{"formula": "CoNi4Si10", "sg": "I4/mmm", "xc": "PBEsol", "E_form [eV atom⁻¹]": -0.50}